Within PBE0-D3(BJ), the gas-phase reaction Hf(NMe2) → Hf + NMe2 (remark: not checked against measurements; spin-orbit coupling is treated only roughly) is found to have a bond-breaking enthalpy at 298 K of 337.4 kJ mol⁻¹ and a reaction entropy at 298 K and 1 bar of 132 J/(mol K).